DFT results

Q: What does r2SCAN+rVV10 give for RbBSe₃ (P2₁/c, no. 14)?
A: The mean Bader basin volume (Rb) is 28.9 Å³, the mean Bader basin volume (B) is 6.4 Å³ and the mean Bader basin volume (Se) is 32.3 Å³.

Q: What does r2SCAN give for Ti₅CrCo₆ (Cmmm, no. 65)?
A: The mean Bader basin volume (Ti) is 9.7 Å³, the mean Bader basin volume (Cr) is 12.0 Å³ and the mean Bader basin volume (Co) is 16.1 Å³.

Task: estimate the r2SCAN result for BaZn3Al4 (P4/mmm).
Answer: mean Bader basin volume (Ba) 25.4 Å³, mean Bader basin volume (Zn) 23.9 Å³ and mean Bader basin volume (Al) 16.1 Å³

Task: estimate the r2SCAN+rVV10 result for La₈AsP₃Se₄ (R-3m, no. 166).
Answer: mean Bader basin volume (La) 22.9 Å³, mean Bader basin volume (As) 34.0 Å³, mean Bader basin volume (P) 32.4 Å³ and mean Bader basin volume (Se) 33.7 Å³

Q: What does r2SCAN give for LaBiO2Cl2 (P4mm)?
A: The mean Bader basin volume (La) is 18.4 Å³, the mean Bader basin volume (Bi) is 19.0 Å³, the mean Bader basin volume (O) is 12.5 Å³ and the mean Bader basin volume (Cl) is 26.5 Å³.

Task: estimate the r2SCAN+rVV10 result for Zr₂SbSe₆ (C2/m, no. 12).
Answer: mean Bader basin volume (Zr) 13.4 Å³, mean Bader basin volume (Sb) 19.3 Å³ and mean Bader basin volume (Se) 32.3 Å³

Q: What does r2SCAN give for Sc₂ZrPt₃ (Cmmm, no. 65)?
A: The mean Bader basin volume (Sc) is 10.2 Å³, the mean Bader basin volume (Zr) is 12.9 Å³ and the mean Bader basin volume (Pt) is 25.1 Å³.

Q: What does r2SCAN+rVV10 give for K₂PtRh₂Se₆ (C2/m, no. 12)?
A: The mean Bader basin volume (K) is 21.8 Å³, the mean Bader basin volume (Pt) is 18.0 Å³, the mean Bader basin volume (Rh) is 15.8 Å³ and the mean Bader basin volume (Se) is 28.6 Å³.

Task: estimate the r2SCAN result for Sr3Rh2Au2Ge4 (Immm).
Answer: mean Bader basin volume (Sr) 18.4 Å³, mean Bader basin volume (Rh) 20.7 Å³, mean Bader basin volume (Au) 29.4 Å³ and mean Bader basin volume (Ge) 21.4 Å³

Q: What does r2SCAN give for K₂BaCeO₄ (P2/m, no. 10)?
A: The mean Bader basin volume (K) is 20.4 Å³, the mean Bader basin volume (Ba) is 24.3 Å³, the mean Bader basin volume (Ce) is 16.8 Å³ and the mean Bader basin volume (O) is 17.2 Å³.

Q: What does r2SCAN+rVV10 give for NH₄TlBr₃ (P1, no. 1)?
A: The mean Bader basin volume (Tl) is 28.1 Å³, the mean Bader basin volume (N) is 16.0 Å³, the mean Bader basin volume (H) is 3.2 Å³ and the mean Bader basin volume (Br) is 38.7 Å³.

Task: estimate the r2SCAN result for WRuPt4 (C2/m).
Answer: mean Bader basin volume (W) 12.7 Å³, mean Bader basin volume (Ru) 13.5 Å³ and mean Bader basin volume (Pt) 15.8 Å³

Q: What does r2SCAN give for K2SnO2 (P212121)?
A: The mean Bader basin volume (K) is 21.1 Å³, the mean Bader basin volume (Sn) is 31.0 Å³ and the mean Bader basin volume (O) is 17.7 Å³.

Task: estimate the r2SCAN+U result for BiCu₂VO₆ (P-1, no. 2).
Answer: mean Bader basin volume (Bi) 19.8 Å³, mean Bader basin volume (Cu) 10.0 Å³, mean Bader basin volume (V) 7.5 Å³ and mean Bader basin volume (O) 13.4 Å³

Task: estimate the r2SCAN result for La₂Ga₆Al (P-3m1, no. 164).
Answer: mean Bader basin volume (La) 22.7 Å³, mean Bader basin volume (Ga) 21.1 Å³ and mean Bader basin volume (Al) 12.8 Å³

Q: What does r2SCAN+rVV10 give for Tl₃Dy₃HfS₈ (R-3m, no. 166)?
A: The mean Bader basin volume (Tl) is 30.1 Å³, the mean Bader basin volume (Dy) is 15.5 Å³, the mean Bader basin volume (Hf) is 12.5 Å³ and the mean Bader basin volume (S) is 29.7 Å³.

Task: estimate the r2SCAN result for La5Sn3I (P63/mcm).
Answer: mean Bader basin volume (La) 26.5 Å³, mean Bader basin volume (Sn) 43.8 Å³ and mean Bader basin volume (I) 33.7 Å³

Task: estimate the r2SCAN result for Nb5AlSn2 (I4/mcm).
Answer: mean Bader basin volume (Nb) 17.5 Å³, mean Bader basin volume (Al) 14.8 Å³ and mean Bader basin volume (Sn) 22.7 Å³

Q: What does r2SCAN give for Li₂CdPb (F-43m, no. 216)?
A: The mean Bader basin volume (Li) is 4.3 Å³, the mean Bader basin volume (Cd) is 30.6 Å³ and the mean Bader basin volume (Pb) is 43.6 Å³.

Task: estimate the r2SCAN result for ScMn6Fe6 (Immm).
Answer: mean Bader basin volume (Sc) 11.3 Å³, mean Bader basin volume (Mn) 13.3 Å³ and mean Bader basin volume (Fe) 13.8 Å³

Q: What does r2SCAN give for MoPd₅Ag₂ (I4/mmm, no. 139)?
A: The mean Bader basin volume (Mo) is 13.4 Å³, the mean Bader basin volume (Pd) is 15.7 Å³ and the mean Bader basin volume (Ag) is 16.0 Å³.

Task: estimate the r2SCAN+rVV10 result for C₂₄H₃₀N₄NiO₂ (P-1, no. 2).
Answer: mean Bader basin volume (N) 9.7 Å³, mean Bader basin volume (H) 6.8 Å³, mean Bader basin volume (Ni) 13.0 Å³, mean Bader basin volume (C) 10.4 Å³ and mean Bader basin volume (O) 13.8 Å³

Task: estimate the r2SCAN result for InMo6Se4S4 (P1).
Answer: mean Bader basin volume (In) 19.9 Å³, mean Bader basin volume (Mo) 13.7 Å³, mean Bader basin volume (Se) 26.4 Å³ and mean Bader basin volume (S) 23.6 Å³

Task: estimate the r2SCAN result for Sr₃Mg₂Zn (P4/mmm, no. 123).
Answer: mean Bader basin volume (Sr) 24.5 Å³, mean Bader basin volume (Mg) 45.6 Å³ and mean Bader basin volume (Zn) 40.5 Å³

Q: What does r2SCAN give for La₄Co₃Ge₈ (Pmm2, no. 25)?
A: The mean Bader basin volume (La) is 21.8 Å³, the mean Bader basin volume (Co) is 14.4 Å³ and the mean Bader basin volume (Ge) is 22.1 Å³.

Task: estimate the r2SCAN+rVV10 result for GdSbI₆ (C2, no. 5).
Answer: mean Bader basin volume (Gd) 18.2 Å³, mean Bader basin volume (Sb) 22.8 Å³ and mean Bader basin volume (I) 49.3 Å³

Task: estimate the r2SCAN+rVV10 result for Cs₂Li₂SiTe₄ (P-1, no. 2).
Answer: mean Bader basin volume (Cs) 41.4 Å³, mean Bader basin volume (Li) 4.0 Å³, mean Bader basin volume (Si) 15.8 Å³ and mean Bader basin volume (Te) 53.9 Å³

Task: estimate the r2SCAN result for MnPt2Au (I4/mmm).
Answer: mean Bader basin volume (Mn) 10.1 Å³, mean Bader basin volume (Pt) 17.7 Å³ and mean Bader basin volume (Au) 17.0 Å³

Task: estimate the r2SCAN+rVV10 result for Rb2CaZnAs2 (Ibam).
Answer: mean Bader basin volume (Rb) 30.8 Å³, mean Bader basin volume (Ca) 15.1 Å³, mean Bader basin volume (Zn) 16.8 Å³ and mean Bader basin volume (As) 42.3 Å³

Q: What does r2SCAN give for Ta₈Nb₃W₂ (P-1, no. 2)?
A: The mean Bader basin volume (Ta) is 17.4 Å³, the mean Bader basin volume (Nb) is 17.0 Å³ and the mean Bader basin volume (W) is 19.7 Å³.

Task: estimate the r2SCAN result for Sr₂Mg₁₅Zn₂ (R-3m, no. 166).
Answer: mean Bader basin volume (Sr) 23.4 Å³, mean Bader basin volume (Mg) 15.5 Å³ and mean Bader basin volume (Zn) 33.1 Å³

Task: estimate the r2SCAN result for ordered Hf₀.₂Ti₀.₈Ir (P4/mmm, no. 123).
Answer: mean Bader basin volume (Hf) 12.8 Å³, mean Bader basin volume (Ti) 8.8 Å³ and mean Bader basin volume (Ir) 21.0 Å³